DFT results

DFT-r2SCAN run on arsenopyrite (FeAsS), temp. 300 K finished: median phonon mean free path for heat conduction = 89 nm, median group velocity of heat-carrying phonons = 4.0 km s⁻¹, median phonon lifetime (heat-carrying modes) = 21 ps